Calculated properties

Q: What does transition-state theory on r2SCAN+rVV10 give for the reaction C2H3O2* + H* → CH4 + CO2* at a full inhibitor layer of acetic acid (bound by AcOH + NH2* → C2H3O2* + NH3; 4.3 per nm²) on amorphous Si₃N₄ with 4.3×10¹⁴ cm⁻² NH₂ and 4.3×10¹⁴ cm⁻² NH (1.16 nm² supercell) (remark: this method missed its lab check on layers' densities and losses; its edge-sharing tetrahedra may be unusually reactive; one patch of a glass that a learned potential made; the loss may only thin the layer; the slab has a lower form; with estimated vibrations)?
A: The log10 of the net rate per site in s⁻¹, ignoring competing reactions (150 °C) is -30.5, the log10 of the net rate per site in s⁻¹, ignoring competing reactions (250 °C) is -22.2, the log10 of the net rate per site in s⁻¹, ignoring competing reactions (350 °C) is -16.5 and the log10 of the net rate per site in s⁻¹, ignoring competing reactions (450 °C) is -12.4.

Q: What does transition-state theory on optB88-vdW//r2SCAN+rVV10 give for the reaction Ru(dmbd)(CO)3 → Ru(dmbd)(CO)2* + CO* (Ru(dmbd)(CO)3 = tricarbonyl(2,3-dimethylbutadiene)ruthenium) at a full inhibitor layer of ethanol (bound by EtOH → C2H5O* + ½ H2; 5.7 per nm²), less one molecule per cell, on clean Ru(0001) surface (at a gas pressure of 10 Pa, in a 1.57 nm² simulation cell) (remark: not checked against measurements; from a constrained structure, not a true saddle; the inhibitors move aside, over an unknown barrier; the rate leaves out the wait in a deeper state, so may be far too fast; the top may be a constrained point on the way into the layer; with estimated vibrations)?
A: The log10 of the net rate per site in s⁻¹, ignoring competing reactions (150 °C) is -17.8, the log10 of the net rate per site in s⁻¹, ignoring competing reactions (250 °C) is -14.9 and the log10 of the net rate per site in s⁻¹, ignoring competing reactions (350 °C) is -12.8.

Task: estimate the transition-state theory on HSE06-D3(BJ)//r2SCAN+rVV10 result for the reaction O-H* + Hf(OtBu)4 → O-Hf(OtBu)3* + tBuOH (Hf(OtBu)4 = tetrakis(tert-butoxo)hafnium) at a full inhibitor layer of acetic acid (bound by AcOH + OH* → C2H3O2* + H2O; 3.4 per nm²), less one molecule per cell, on amorphous SiO2 with 4.1 OH per nm² (1.45 nm² cell, gas at 10 Pa) (remark: not checked against measurements; an unconfirmed saddle; one patch of a glass that a learned potential made; the separated products may be too high; the slab has a lower form; with estimated vibrations).
Answer: log10 of the net rate per site in s⁻¹, ignoring competing reactions (150 °C) 2.3, log10 of the net rate per site in s⁻¹, ignoring competing reactions (250 °C) 0.6 and log10 of the net rate per site in s⁻¹, ignoring competing reactions (350 °C) -0.5

Q: What does transition-state theory on r2SCAN+rVV10 give for the reaction HfCp2Me2 → Hf(C5H5)2Me* + Me* (HfCp2Me2 = bis(cyclopentadienyl)dimethylhafnium) at a full inhibitor layer of (dimethylamino)trimethylsilane (bound by SiMe3(NMe2) → SiC5H14N* + ½ H2; 2.0 per nm²) on clean W(110) surface (at a gas pressure of 10 Pa, in a 1.48 nm² simulation cell) (remark: not checked against measurements; a product has no bond to the surface, and might desorb; the inhibitors move aside, over an unknown barrier; the product can fall back, so it assumes a further step that takes 1 s; with estimated vibrations)?
A: The log10 of the net rate per site in s⁻¹, ignoring competing reactions (150 °C) is -18.0, the log10 of the net rate per site in s⁻¹, ignoring competing reactions (250 °C) is -15.3 and the log10 of the net rate per site in s⁻¹, ignoring competing reactions (350 °C) is -14.7.

Q: What does transition-state theory on rev-vdW-DF2//r2SCAN+rVV10 give for the reaction C6H12BO3* + H* → C6H13BO3 at a full inhibitor layer of pinacolborane (bound by HBpin + H* → BC6H12O2* + H2; 3.3 per nm²) on amorphous HfO2 with 6.7 OH per nm² (1.19 nm² cell) (remark: r2SCAN+rVV10 missed its lab check on layers' densities and losses; one patch of a glass that a learned potential made; the loss may only thin the layer)?
A: The log10 of the net rate per site in s⁻¹, ignoring competing reactions (150 °C) is -4.3, the log10 of the net rate per site in s⁻¹, ignoring competing reactions (250 °C) is 0.0, the log10 of the net rate per site in s⁻¹, ignoring competing reactions (350 °C) is 2.9 and the log10 of the net rate per site in s⁻¹, ignoring competing reactions (450 °C) is 4.8.

Q: What does transition-state theory on HSE06-D3(BJ)//r2SCAN+rVV10 give for the reaction O-[C2H5]* + MoCl5 → O-MoCl4* + [C2H5]Cl at a full inhibitor layer of iodoethane (bound by EtI + H* → C2H5* + HI; 4.5 per nm²) on amorphous Al₂O₃ with 7.2 OH/nm² (at a gas pressure of 10 Pa, in a 1.11 nm² simulation cell) (remark: not checked against measurements; from a constrained structure, not a true saddle; one patch of a glass that a learned potential made; the slab has a lower form; with estimated vibrations)?
A: The log10 of the net rate per site in s⁻¹, ignoring competing reactions (250 °C) is -20.6, the log10 of the net rate per site in s⁻¹, ignoring competing reactions (400 °C) is -16.5 and the log10 of the net rate per site in s⁻¹, ignoring competing reactions (550 °C) is -13.9.

Q: What does transition-state theory on optB88-vdW//r2SCAN+rVV10 give for the reaction MoCp2H2 → MoH(C5H5)2* + H* (MoCp2H2 = bis(cyclopentadienyl)dihydridomolybdenum) at a full inhibitor layer of (dimethylamino)trimethylsilane (bound by SiMe3(NMe2) → SiC5H14N* + ½ H2; 2.0 per nm²), less one molecule per cell, on clean Mo(110) surface (at a gas pressure of 10 Pa, in a 1.54 nm² simulation cell) (remark: not checked against measurements; from a constrained structure, not a true saddle; the true top may be higher; with estimated vibrations)?
A: The log10 of the net rate per site in s⁻¹, ignoring competing reactions (150 °C) is 4.2, the log10 of the net rate per site in s⁻¹, ignoring competing reactions (250 °C) is 4.2 and the log10 of the net rate per site in s⁻¹, ignoring competing reactions (350 °C) is 4.1.

Task: estimate the transition-state theory on r2SCAN+rVV10 result for the reaction O-H* + HfCl4 → O-HfCl3* + HCl on TiN(111) terminated by a full O overlayer where the next N plane would sit, with one H per three O (at a gas pressure of 10 Pa, in a 0.93 nm² simulation cell) (remark: this method missed its lab check on sticking probabilities; a higher saddle may lie on the way; includes a surface proton's move; other bonds change too).
Answer: log10 of the net rate per site in s⁻¹, ignoring competing reactions (150 °C) 4.2, log10 of the net rate per site in s⁻¹, ignoring competing reactions (250 °C) 4.1, log10 of the net rate per site in s⁻¹, ignoring competing reactions (350 °C) 4.1 and log10 of the net rate per site in s⁻¹, ignoring competing reactions (450 °C) 4.0

Q: What does transition-state theory on HSE06-D3(BJ)//r2SCAN+rVV10 give for the reaction O-H* + SiH3Cl → O-SiH3* + HCl on amorphous Si2N2O with 1.7 NH2, 3.4 OH and 3.4 NH per nm² (1.18 nm² cell, gas at 10 Pa) (remark: r2SCAN+rVV10 missed its lab check on sticking probabilities; its edge-sharing tetrahedra may be unusually reactive; one patch of a glass that a learned potential made; the slab has a lower form; with estimated vibrations)?
A: The log10 of the net rate per site in s⁻¹, ignoring competing reactions (150 °C) is -2.2, the log10 of the net rate per site in s⁻¹, ignoring competing reactions (250 °C) is -1.7, the log10 of the net rate per site in s⁻¹, ignoring competing reactions (350 °C) is -1.4 and the log10 of the net rate per site in s⁻¹, ignoring competing reactions (450 °C) is -1.1.